Calculated properties

amorphous In-Ga oxide (In:Ga = 1:2), In atom (bonded to 6 O; 3.68 Å from the defect) at interstitial H (charge -1; as H on metal; nearest metals Ga at 1.6 Å, In at 2.1 Å, Ga at 2.8 Å, Ga at 2.8 Å and Ga at 2.8 Å) | LAK on r2SCAN geometries (remark: such values missed their lab check, which had only other elements; a learned potential made the glass; usually not the lowest form at this charge; the sign means little, as η is near 1) | ¹¹⁵In C_Q: 121 MHz
BN (boron nitride) [F-43m], S(N)-Va(B), most stable geometry for each charge state | hybrid DFT (HSE06) (remark: not checked against measurements) | lowest diagonal component of the elastic dipole tensor in its principal axes, for charge state -2 and a Fermi level at the valence band edge (positive if it swells the crystal): 11.5 eV | intermediate principal value of the force dipole tensor (elastic dipole, positive for dilation of the crystal) in the -2 charge state, EF at the valence band top: 28.0 eV | most positive principal value of the elastic dipole tensor for charge state -2, Fermi level pinned at the VBM (positive for an expansive defect): 28.0 eV
gaseous Zn(NiPr2), name: (diisopropylamido)zinc | binary-encounter-Bethe (BEB) theory on Hartree-Fock orbitals with an ωB97M-V threshold (remark: this method missed its lab check) | maximum total electron ionization cross section σ_max: 21.3 Å²
Al0.75Sc0.25N:Hf,C (layered hexagonal, planarity enforced, Hf = 4.17% of cations, C = 4.17% of anions), cell and ions relaxed to zero stress, single Al34Sc12Hf2C2N46 SQS cell | DFT (r2SCAN) (remark: not checked against measurements) | total energy relative to the wurtzite structure: 113.0 meV per formula unit
bare Cu(100) surface, C atom (in C2H5Zn; bonded to 3 H and C) of the adsorbed product of the step ZnEt2 → ZnEt* + Et*, surface coverage 0.99 nm⁻² | r2SCAN on r2SCAN+rVV10 geometries (remark: the product may have lower forms) | Bader effective charge of carbon in the ground state: 0.01 e | C Bader charge (core-hole state, incl. hole charge): -1.11 e | Bader electrons gained by the adsorbate upon core-hole creation (overestimates the charge transfer): 0.56
gaseous BMe3(PMe3), name: trimethyl(trimethylphosphine)boron | ωB97X-D3(BJ) | net atomic charge of boron in the Hirshfeld scheme: -0.03 e | Hirshfeld group charge of each methyl ligand: -0.14 e | total Hirshfeld charge on trimethylphosphine (PMe3): 0.44 e
gas-phase dissociative electron attachment e⁻ + InMe2(iPr-amd) → InMe(iPr-amd) + CH3⁻, iPr-amd: N,N'-diisopropylacetamidinato | B2GP-PLYP-D3(BJ)//ωB97X-D3(BJ) (remark: not checked against measurements) | thermochemical threshold at 0 K: 2.80 eV
Re diffusion along the Rh(111)/Al-terminated α-Al2O3(0001) coincidence interface, 3:1 coincidence cell, rotation angle 30°, Al2O3 strained by -2.2% and -2.2% | DFT (r2SCAN) (remark: this method missed its lab check; an idealized interface; the cell's two interfaces act on each other across the thin layer) | Q = E_f + Em along [-101] (E_f = 0 if no defect must form): 3.76 eV | Q = E_f + Em along [1-21] (E_f = 0 if no defect must form): 3.76 eV
the gas-phase dissociation IrCp(vtms)⁻ (rearranged) → Ir(vtms) + Cp⁻, vtms: vinyltrimethylsilane | ωB97M-V//ωB97X-D3(BJ) (remark: not checked against measurements) | dissociation energy at 0 K: 3.37 eV
glassy Ga2O3, Ga atom (bonded to 4 O; to 5 O without the defect; 2.47 Å from the defect) at an O vacancy (charge 0; the missing O was bonded to 4 Ga; nearest metals Ga at 1.2 Å, Ga at 1.7 Å, Ga at 2.2 Å, Ga at 2.5 Å and Ga at 3.5 Å) | LAK on r2SCAN geometries (remark: such values missed their lab check; a learned potential made the glass) | quadrupole interaction constant C_Q of the ⁷¹Ga nucleus: -22.7 MHz
CH3CH2I(ads) → C2H5(ads) + I(ads) on Ir(111) at a CH2CHCH2 precoverage of 2.9 nm⁻², 1.03 nm² of surface per periodic cell | r2SCAN+rVV10//rev-vdW-DF2 (remark: not checked against measurements) | ΔrE for separately adsorbed species: -1.45 eV
clean GaAs(110), reaction InMe3 → InMe2* + Me* (dissociative adsorption), cell cross-section 1.35 nm² parallel to the surface | rev-vdW-DF2//r2SCAN+rVV10 (remark: not checked against measurements) | adsorption energy of the reactant before it reacts (negative values mean binding): -0.87 eV | energy of the product relative to the separated reactants: -1.49 eV
α-calcium fluoride, Pd(Ca) center | hybrid DFT (HSE06) (remark: this charge state isn't settled) | nearest-neighbour Pd–F distance, charge state +2: 1.91 Å | Pd dopant offset from the lattice site at q = +2: 0.00 Å | nearest-neighbour Pd–F distance, charge state +1: 1.98 Å | Pd dopant offset from the lattice site at q = +1: 0.01 Å | nearest-neighbour Pd–F distance, charge state 0: 1.96 Å | Pd dopant offset from the lattice site at q = 0: 1.13 Å
AlN (aluminum nitride), Hf(Al)-Hf(Al), charge +1, spin 1/2, about Cs symmetry, nucleus: Al with 4 N at 1.87 to 1.91 Å, 3.08 Å from the atom with the most spin | PBEsol on HSE06 geometries | ²⁷Al quadrupolar coupling constant: -3.28 MHz | local spin population from Voronoi analysis: 0.074 electrons
Ag at an Zr site in a-Ru50Zr50, site average | PBEsol on r2SCAN geometries (remark: not checked against measurements; a learned potential made the glass; some hops end in hardly any well; only 1 site gave a value; sites were chosen for an easy hop of the host's atom) | vacancy-mediated migration barrier into an adjacent Zr vacancy: 0.34 eV
amorphous indium zinc oxide with an atomic In:Zn ratio of 1:2, Zn atom (bonded to 4 O; 3.99 Å from the defect) at an O vacancy with one H 2.6 Å away (charge -1; as H on metal; the missing O was bonded to 2 In and 1 Zn; the metals nearest to the vacant site are Zn at 1.7 Å, In at 1.7 Å, In at 1.9 Å, In at 3.2 Å and Zn at 3.7 Å) | DFT (r2SCAN) (remark: such values missed their lab check; a learned potential made the glass; metals trap two of the electrons, and in HSE06 such forms are almost never as stable as charge +1) | nuclear quadrupole coupling constant C_Q of ⁶⁷Zn: 18.2 MHz | asymmetry parameter η of the electric field gradient tensor: 0.18